Calculated properties

Calculations on a C atom (bonded to H and 2 O) of intact adsorbed HCOOH on bare (111)-oriented copper surface (adsorbed at a surface density of 1.14 × 10¹⁴ per cm²) with r²SCAN ΔSCF on r²SCAN+rVV10 geometries (remark: not checked against measurements) yield a C 1s core-level shift relative to C bonded to H and 2 O in gas-phase HCOOH, with the work function of the adsorbate-free surface added of -3.20 eV, an initial-state part of the C 1s shift (relative to C bonded to H and 2 O in gaseous HCOOH, after adding the adsorbate-free surface's work function) of 1.28 eV and a final-state (screening) part of the C 1s shift (relative to C bonded to H and 2 O in gaseous HCOOH, after adding the adsorbate-free surface's work function) of -4.48 eV.